interstitial H near the interface of ZrO2/SiO2 on Si(001), 0.3 Å into the amorphous SiO2 from interface 4, the lower (001) face of Si against SiO2, bonded to 1 O at charge +1, bonded to 1 Si at charge -1, Fermi level at the VBM of Si, against H2 molecules
functional: HISS
remark: one site in one model; its depth differs with its charge; not checked against measurements
defect formation energy in charge state +1: 0.12 eV
defect formation energy in charge state -1: 1.54 eV

F_O in amorphous In-Ga-Zn-O (In:Ga:Zn = 3:1:1), site: O, original bonds: In 2.12/2.24/2.34/2.37 Å, Fermi level: CBM, reference states: ½F2 and ½O2
functional: HSE06 hybrid DFT
remark: a learned potential made the glass; not checked against measurements; one site in one model; includes a lasting rearrangement of the glass
formation energy in charge state +1: -1.49 eV

nitrogen on the oxygen site near the interface of a-HfO2 on a-SiO2, 1.3 Å into the amorphous HfO2 from interface 1, at a site bonded to 3 Hf, Fermi level at the VBM of amorphous HfO2, against N2 molecules and O2 molecules
functional: r2SCAN meta-GGA
remark: one site in one model; includes a wider rearrangement of the stack; not converged with the cell's size; not checked against measurements
defect formation energy in charge state +1: 4.19 eV

V_O near the interface of amorphous SiO2 deposited on monolayer MoS2, depth 6.5 Å in a-SiO2 from interface 2, 2-fold Si-coordinated site, EF = EV(1L-MoS2), O2 molecule as reference
functional: r2SCAN+rVV10
remark: one site in one model; includes a wider rearrangement of the stack; not checked against measurements
defect formation energy in charge state +2: 7.36 eV

interstitial O near the interface of SiO2 on 4H-SiC(1-100), 0.1 Å into the amorphous SiO2 from interface 2, bonded to 3 Si at charge +2, bonded to 2 Si at charge -2, Fermi level at the VBM of 4H-SiC, against O2 molecules
functional: HISS
remark: one site in one model; not checked against measurements
defect formation energy in charge state 0: -1.57 eV

SiH on Rh(100)
functional: rev-vdW-DF2
remark: this method missed its lab check
E_form using SiH4 gas and H2 gas as references: -2.55 eV

CH3O on C6H6/Mo(110) at a precoverage of 1.7 C6H6/nm², in-plane cell area 1.75 nm²
functional: RPBE//rev-vdW-DF2
remark: the same calculation in rev-vdW-DF2 missed its lab check on clean surfaces
energy of formation from CH4(g), H2O(g) and H2(g): 0.60 eV

CF3C(O)CC(CF3)O* on Al/Cu-terminated θ-CuAl2(101)
functional: optB88-vdW//rev-vdW-DF2
remark: the same calculation in rev-vdW-DF2 missed its lab check
energy of formation from H2O(g), CH4(g), HF(g) and H2(g): 7.66 eV

Al(C2H5)F adsorbed on RuAl(110) exposing both Al and Ru atoms
functional: RPBE//rev-vdW-DF2
remark: the same calculation in rev-vdW-DF2 missed its lab check
formation energy referenced to solid Al and gas-phase CH4, HF and H2: -0.62 eV

Ni(CO) adsorbed on Si-terminated NiSi2(111) precovered with 15.6 Ni per nm², in-plane cell area 1.15 nm²
functional: rev-vdW-DF2
remark: this method missed its lab check on clean surfaces
formation energy referenced to solid Ni and gas-phase CH4, H2O and H2: 1.47 eV
shift in adsorption energy vs. the clean surface (positive if weaker): 0.53 eV

O vacancy near the interface of HfO2/SiO2 on the (110) surface of Si, 1.2 Å into the amorphous SiO2 from interface 1, the upper (110) face of Si against SiO2, at a site bonded to 2 Si, Fermi level at the VBM of Si, against O2 molecules
functional: HISS
remark: one site in one model; the defect moves or rebonds away from this site; not checked against measurements
defect formation energy in charge state 0: 5.47 eV

vacant O site near the interface of amorphous Al2O3 on bixbyite-phase In2O3(001), 1.1 Å into the amorphous Al2O3 from interface 2, at a site bonded to 3 Al + 1 In, Fermi level at the VBM of bixbyite In2O3, against O2 molecules
functional: r2SCAN meta-GGA
remark: one site in one model; a nearby site is lower; a lower state of another sort isn't counted; not converged with the cell's size; a lower structure may be missing; not checked against measurements
defect formation energy in charge state +2: -0.46 eV

Al(dmap)(CH3) adsorbed on Al/Cu-terminated η2-CuAl(001) (axes b < c < a), dmap: 1-dimethylamino-2-propoxide
functional: RPBE//rev-vdW-DF2
remark: the same calculation in rev-vdW-DF2 missed its lab check
E_f [Al(s)/CH4(g)/H2O(g)/NH3(g)/H2(g) references]: 4.76 eV

one H substituting for O in amorphous In-Ga-Mg oxide (In:Ga:Mg = 1:1:1), mean across sites, EF at CBM, reservoirs ½O2 and ½H2
functional: DD-PBE0
remark: a learned potential made the glass; not checked against measurements; some of its traps are shallow in r2SCAN, and may ionise in a larger cell
formation energy in charge state -1: 3.76 eV

interstitial H at the interfaces of SiO2 on both polar surfaces of Al0.25Ga0.75N, 2.6 Å into the Al0.25Ga0.75N from interface 2, the N face, (000-1), of Al0.25Ga0.75N against SiO2, bonded to 1 N at charge +1, bonded to 3 Al at charge -1, Fermi level at the VBM of Al0.25Ga0.75N, against H2 molecules
functional: HISS
remark: one site in one model; the H stays a proton, with its electrons on the stack's own atoms; not checked against measurements
defect formation energy in charge state 0: 2.33 eV

Ir(CH2CHCHCH) on Ir(100)
functional: rev-vdW-DF2
remark: this method missed its lab check
formation energy E_f with respect to solid iridium and gaseous CH4 and H2: 3.13 eV

extra O atom at an interstitial site near the amorphous HfO2/amorphous InGa3Zn2O8 interface, 0.1 Å into the amorphous HfO2 from interface 2, bonded to 1 Hf + 2 O at charge +2, bonded to 2 Hf + 1 In at charge -2, Fermi level at the VBM of amorphous InGa3Zn2O8, against O2 molecules
functional: HISS
remark: one site in one model; not checked against measurements
defect formation energy in charge state +2: -1.85 eV
defect formation energy in charge state +1: -0.67 eV
defect formation energy in charge state 0: 0.50 eV
defect formation energy in charge state -1: 3.41 eV

SiHI2 adsorbed on Si-terminated tetragonal WSi2(112) precovered with 6.4 Br per nm², 1.24 nm² cell
functional: optB88-vdW//rev-vdW-DF2
remark: the same calculation in rev-vdW-DF2 missed its lab check on clean surfaces; the surface itself rearranges; the layer rearranges into a higher form than its reference, and a lower one may exist; the layer has a lower arrangement that the search missed
energy of formation from HI(g), SiH4(g) and H2(g): -1.67 eV

cyclo-CCHCH2CHCCHCH2CH adsorption structure on Pt(111)
functional: RPBE//rev-vdW-DF2
remark: the same calculation in rev-vdW-DF2 missed its lab check
E_form using CH4 gas and H2 gas as references: 10.38 eV

SiBr2CH3 on (010)-oriented ScSi with a mixed Sc/Si terminating layer (crystal axes chosen so that c < a < b)
functional: optB88-vdW//rev-vdW-DF2
remark: the same calculation in rev-vdW-DF2 missed its lab check; some starts fell apart, so it may be short-lived
energy of formation from CH4(g), SiH4(g), HBr(g) and H2(g): -3.39 eV

SiIN(CH3)2 adsorbed on Ti5Si3(0001) exposing both Si and Ti atoms
functional: r2SCAN+rVV10//rev-vdW-DF2
remark: the same calculation in rev-vdW-DF2 missed its lab check; run without spin, with rev-vdW-DF2's change with spin added; the program warned about an electronic state
formation energy against CH4(g), NH3(g), SiH4(g), HI(g) and H2(g): -1.78 eV

atomic Ir adsorbed on Al/Ir-terminated IrAl(110) precovered with 5.9 Al(CH3) per nm², 1.02 nm² cell
functional: RPBE//rev-vdW-DF2
remark: the same calculation in rev-vdW-DF2 missed its lab check on clean surfaces
E_f vs. bulk Ir: -0.22 eV
shift in adsorption energy vs. the clean surface (positive if weaker): -1.75 eV

near-interface interstitial H atom in the HfO2-on-GaAs(110) stack, 1.7 Å into the amorphous HfO2 from interface 2, the lower (110) face of GaAs against HfO2, bonded to 1 O at charge +1, bonded to 1 Ga + 1 Hf at charge -1, Fermi level at the VBM of GaAs, against H2 molecules
functional: r2SCAN meta-GGA
remark: one site in one model; the H stays a proton, with its electrons on the stack's own atoms; not checked against measurements
defect formation energy in charge state 0: 0.99 eV

interstitial fluorine in amorphous indium gallium zinc oxide (In:Ga:Zn = 1:1:2), site where it relaxes to a fluoride ion in the -1 charge state, F coordinated to Zn (2.01 Å) and In (2.15 Å), Fermi level at the CBM, relative to ½F2
functional: DD-PBE0
remark: a learned potential made the glass; not checked against measurements; one site in one model; includes a lasting rearrangement of the glass
formation energy in charge state -1: -4.02 eV

an N vacancy near the interface of amorphous Al2O3 on amorphous Si3N4, 5.2 Å into the amorphous Si3N4 from interface 2, at a site bonded to 3 Si, Fermi level at the VBM of amorphous Si3N4, against N2 molecules
functional: HSE06 hybrid DFT
remark: one site in one model; not converged with the cell's size; not checked against measurements
defect formation energy in charge state -3: 12.39 eV

Zr(CH3NCH2) on the Al-terminated (110) surface of D0₂₃ ZrAl3
functional: r2SCAN+rVV10//rev-vdW-DF2
remark: the same calculation in rev-vdW-DF2 missed its lab check
formation energy referenced to solid Zr and gas-phase CH4, NH3 and H2: 1.47 eV

atomic Si adsorbed on Ru(0001) precovered with 12.6 Si per nm², 1.59 nm² cell
functional: r2SCAN+rVV10//rev-vdW-DF2
remark: the same calculation in rev-vdW-DF2 missed its lab check on clean surfaces; the layer has a lower arrangement that the search missed; the search may have missed a lower arrangement of the layer
E_form using SiH4 gas and H2 gas as references: -0.97 eV

near-interface interstitial O atom in the Al2SiO5-on-GaN(0001) stack, 1.3 Å into the amorphous Al2SiO5 from interface 2, the N face, (000-1), of GaN against Al2SiO5, bonded to 2 Al + 1 Si at charge +2, bonded to 3 Al at charge -2, Fermi level at the VBM of GaN, against O2 molecules
functional: r2SCAN meta-GGA
remark: one site in one model; its depth differs with its charge; not checked against measurements
defect formation energy in charge state -1: 1.65 eV

Co(tmeda)(C2H4)Cl adsorbed on Co(0001), tmeda: tetramethylethylenediamine
functional: r2SCAN+rVV10//rev-vdW-DF2
remark: the same calculation in rev-vdW-DF2 missed its lab check; a bond is so stretched that an adsorbate may be little more than its pieces; its magnetic state may differ from rev-vdW-DF2's; some starts fell apart, so it may be short-lived
E_f [Co(s)/CH4(g)/NH3(g)/HCl(g)/H2(g) references]: 5.49 eV

V_N defect in the interface region of Si3N4 on GaN(1-100), depth 5.2 Å in a-Si3N4 from interface 2, 3-fold Si-coordinated site, EF = EV(GaN), N2 molecule as reference
functional: r2SCAN meta-GGA
remark: one site in one model; its rebonding leaves an atom further out short of a bond; not checked against measurements
defect formation energy in charge state +3: -4.26 eV
defect formation energy in charge state +2: -2.06 eV

adsorbed SiH2Cl on NiSi(111) (mixed Ni/Si termination, PF3 precoverage 2.6 nm⁻²), in-plane cell area 1.16 nm²
functional: rev-vdW-DF2
remark: this method missed its lab check on clean surfaces
energy of formation from SiH4(g), HCl(g) and H2(g): -1.75 eV
shift in adsorption energy vs. the clean surface (positive if weaker): 0.01 eV

an O vacancy near the interface of Hf0.5Zr0.5O2/SiO2 on Si(001), 1.1 Å into the amorphous Hf0.5Zr0.5O2 from interface 2, the first interface of SiO2 with Hf0.5Zr0.5O2, at a site bonded to 1 Hf + 2 Zr, Fermi level at the VBM of Si, against O2 molecules
functional: HISS
remark: one site in one model; not converged with the cell's size; a lower structure may be missing; not checked against measurements
defect formation energy in charge state +2: 4.78 eV